binary-encounter-Bethe (BEB) theory on G0W0 levels//ωB97X-D3(BJ) predicts that gaseous MgCl (name: magnesium monochloride) (remark: not checked against measurements) has an electron-impact ionisation rate coefficient for Maxwellian electrons at kT = 2 eV of 6.1e-16 m³/s, an electron-impact ionisation rate coefficient for Maxwellian electrons at kT = 3 eV of 3.6e-15 m³/s, an electron-impact ionisation rate coefficient for Maxwellian electrons at kT = 5 eV of 1.8e-14 m³/s and an electron-impact ionisation rate coefficient for Maxwellian electrons at kT = 10 eV of 6.9e-14 m³/s. binary-encounter-Bethe (BEB) theory on G0W0 levels//ωB97X-D3(BJ) gives gaseous GaCl2(OiPr) (name: dichloro(isopropoxo)gallium) (remark: not checked against measurements) an electron-impact ionisation rate coefficient for Maxwellian electrons at kT = 2 eV of 2.8e-16 m³/s, an electron-impact ionisation rate coefficient for Maxwellian electrons at kT = 3 eV of 2.9e-15 m³/s, an electron-impact ionisation rate coefficient for Maxwellian electrons at kT = 5 eV of 2.2e-14 m³/s and an electron-impact ionisation rate coefficient for Maxwellian electrons at kT = 10 eV of 1.2e-13 m³/s. binary-encounter-Bethe (BEB) theory on G0W0 levels//ωB97X-D3(BJ) predicts that gaseous SeHCl (name: chlorohydridoselenium) (remark: not checked against measurements) has an electron-impact ionisation rate coefficient for Maxwellian electrons at kT = 2 eV of 2.9e-16 m³/s, an electron-impact ionisation rate coefficient for Maxwellian electrons at kT = 3 eV of 2.2e-15 m³/s, an electron-impact ionisation rate coefficient for Maxwellian electrons at kT = 5 eV of 1.4e-14 m³/s and an electron-impact ionisation rate coefficient for Maxwellian electrons at kT = 10 eV of 6.5e-14 m³/s. binary-encounter-Bethe (BEB) theory on G0W0 levels//ωB97X-D3(BJ) predicts that gaseous BH2(SiH3) (name: (silyl)borane) (remark: not checked against measurements) has an electron-impact ionisation rate coefficient for Maxwellian electrons at kT = 2 eV of 1.5e-16 m³/s, an electron-impact ionisation rate coefficient for Maxwellian electrons at kT = 3 eV of 1.5e-15 m³/s, an electron-impact ionisation rate coefficient for Maxwellian electrons at kT = 5 eV of 1.1e-14 m³/s and an electron-impact ionisation rate coefficient for Maxwellian electrons at kT = 10 eV of 5.7e-14 m³/s. binary-encounter-Bethe (BEB) theory on G0W0 levels//ωB97X-D3(BJ) gives gaseous Ru(PhEt)(C4H6) (name: (butadiene)(ethylbenzene)ruthenium) (remark: not checked against measurements) an electron-impact ionisation rate coefficient for Maxwellian electrons at kT = 2 eV of 2.7e-15 m³/s, an electron-impact ionisation rate coefficient for Maxwellian electrons at kT = 3 eV of 1.5e-14 m³/s, an electron-impact ionisation rate coefficient for Maxwellian electrons at kT = 5 eV of 7.2e-14 m³/s and an electron-impact ionisation rate coefficient for Maxwellian electrons at kT = 10 eV of 3.1e-13 m³/s. binary-encounter-Bethe (BEB) theory on Hartree-Fock orbitals with an ωB97M-V threshold gives gaseous Mo(vtms)(CO)4 (name: tetracarbonyl(vinyltrimethylsilane)molybdenum) (remark: not checked against measurements; a structure keeps a stray imaginary mode) an electron-impact ionisation rate coefficient for Maxwellian electrons at kT = 2 eV of 1.2e-15 m³/s, an electron-impact ionisation rate coefficient for Maxwellian electrons at kT = 3 eV of 7.3e-15 m³/s, an electron-impact ionisation rate coefficient for Maxwellian electrons at kT = 5 eV of 4.1e-14 m³/s and an electron-impact ionisation rate coefficient for Maxwellian electrons at kT = 10 eV of 2e-13 m³/s. binary-encounter-Bethe (BEB) theory on G0W0 levels//ωB97X-D3(BJ) gives gaseous AsH2(NEtMe) (name: (ethylmethylamino)arsine) (remark: not checked against measurements) an electron-impact ionisation rate coefficient for Maxwellian electrons at kT = 2 eV of 5.3e-16 m³/s, an electron-impact ionisation rate coefficient for Maxwellian electrons at kT = 3 eV of 3.9e-15 m³/s, an electron-impact ionisation rate coefficient for Maxwellian electrons at kT = 5 eV of 2.4e-14 m³/s and an electron-impact ionisation rate coefficient for Maxwellian electrons at kT = 10 eV of 1.2e-13 m³/s. binary-encounter-Bethe (BEB) theory on G0W0 levels//ωB97X-D3(BJ) gives gaseous InF3 (name: indium trifluoride) (remark: not checked against measurements) an electron-impact ionisation rate coefficient for Maxwellian electrons at kT = 2 eV of 2.6e-17 m³/s, an electron-impact ionisation rate coefficient for Maxwellian electrons at kT = 3 eV of 4.1e-16 m³/s, an electron-impact ionisation rate coefficient for Maxwellian electrons at kT = 5 eV of 4.3e-15 m³/s and an electron-impact ionisation rate coefficient for Maxwellian electrons at kT = 10 eV of 3.2e-14 m³/s. binary-encounter-Bethe (BEB) theory on G0W0 levels//ωB97X-D3(BJ) predicts that gaseous LaHEt2 (name: diethylhydridolanthanum) (remark: not checked against measurements) has an electron-impact ionisation rate coefficient for Maxwellian electrons at kT = 2 eV of 1.6e-15 m³/s, an electron-impact ionisation rate coefficient for Maxwellian electrons at kT = 3 eV of 8.9e-15 m³/s, an electron-impact ionisation rate coefficient for Maxwellian electrons at kT = 5 eV of 4.2e-14 m³/s and an electron-impact ionisation rate coefficient for Maxwellian electrons at kT = 10 eV of 1.7e-13 m³/s. binary-encounter-Bethe (BEB) theory on G0W0 levels//ωB97X-D3(BJ) predicts that gaseous Ti(SiMe3)(OMe)3 (name: trimethoxo(trimethylsilyl)titanium) (remark: not checked against measurements) has an electron-impact ionisation rate coefficient for Maxwellian electrons at kT = 2 eV of 1.1e-15 m³/s, an electron-impact ionisation rate coefficient for Maxwellian electrons at kT = 3 eV of 7.5e-15 m³/s, an electron-impact ionisation rate coefficient for Maxwellian electrons at kT = 5 eV of 4.6e-14 m³/s and an electron-impact ionisation rate coefficient for Maxwellian electrons at kT = 10 eV of 2.3e-13 m³/s. binary-encounter-Bethe (BEB) theory on G0W0 levels//ωB97X-D3(BJ) predicts that gaseous Nb(tBu)F4 (name: (tert-butyl)tetrafluoroniobium) (remark: not checked against measurements) has an electron-impact ionisation rate coefficient for Maxwellian electrons at kT = 2 eV of 1.9e-16 m³/s, an electron-impact ionisation rate coefficient for Maxwellian electrons at kT = 3 eV of 2e-15 m³/s, an electron-impact ionisation rate coefficient for Maxwellian electrons at kT = 5 eV of 1.7e-14 m³/s and an electron-impact ionisation rate coefficient for Maxwellian electrons at kT = 10 eV of 1.1e-13 m³/s. binary-encounter-Bethe (BEB) theory on G0W0 levels//ωB97X-D3(BJ) gives gaseous ReO(OH) (name: hydroxooxorhenium) (remark: not checked against measurements) an electron-impact ionisation rate coefficient for Maxwellian electrons at kT = 2 eV of 4.8e-16 m³/s, an electron-impact ionisation rate coefficient for Maxwellian electrons at kT = 3 eV of 3e-15 m³/s, an electron-impact ionisation rate coefficient for Maxwellian electrons at kT = 5 eV of 1.6e-14 m³/s and an electron-impact ionisation rate coefficient for Maxwellian electrons at kT = 10 eV of 7.1e-14 m³/s. binary-encounter-Bethe (BEB) theory on Hartree-Fock orbitals with an ωB97M-V threshold gives gaseous Co(SiCl3)(CO)3 (name: tricarbonyl(trichlorosilyl)cobalt) (remark: not checked against measurements; its ionization threshold is unsure) an electron-impact ionisation rate coefficient for Maxwellian electrons at kT = 2 eV of 3.7e-16 m³/s and an electron-impact ionisation rate coefficient for Maxwellian electrons at kT = 3 eV of 3e-15 m³/s. binary-encounter-Bethe (BEB) theory on G0W0 levels//ωB97X-D3(BJ) gives gaseous MoOF4 (name: tetrafluorooxomolybdenum) (remark: not checked against measurements) an electron-impact ionisation rate coefficient for Maxwellian electrons at kT = 2 eV of 2.4e-17 m³/s, an electron-impact ionisation rate coefficient for Maxwellian electrons at kT = 3 eV of 4.3e-16 m³/s, an electron-impact ionisation rate coefficient for Maxwellian electrons at kT = 5 eV of 5.1e-15 m³/s and an electron-impact ionisation rate coefficient for Maxwellian electrons at kT = 10 eV of 4.1e-14 m³/s. binary-encounter-Bethe (BEB) theory on Hartree-Fock orbitals with an ωB97M-V threshold gives gaseous NbF4(OtBu) (name: (tert-butoxo)tetrafluoroniobium) (remark: not checked against measurements) an electron-impact ionisation rate coefficient for Maxwellian electrons at kT = 2 eV of 9.6e-17 m³/s, an electron-impact ionisation rate coefficient for Maxwellian electrons at kT = 3 eV of 1.2e-15 m³/s, an electron-impact ionisation rate coefficient for Maxwellian electrons at kT = 5 eV of 1.1e-14 m³/s and an electron-impact ionisation rate coefficient for Maxwellian electrons at kT = 10 eV of 8.3e-14 m³/s. binary-encounter-Bethe (BEB) theory on Hartree-Fock orbitals with an ωB97M-V threshold predicts that gaseous Y(OAc)3 (name: tris(acetato)yttrium) (remark: not checked against measurements) has an electron-impact ionisation rate coefficient for Maxwellian electrons at kT = 2 eV of 2.4e-16 m³/s, an electron-impact ionisation rate coefficient for Maxwellian electrons at kT = 3 eV of 2.5e-15 m³/s, an electron-impact ionisation rate coefficient for Maxwellian electrons at kT = 5 eV of 2e-14 m³/s and an electron-impact ionisation rate coefficient for Maxwellian electrons at kT = 10 eV of 1.3e-13 m³/s.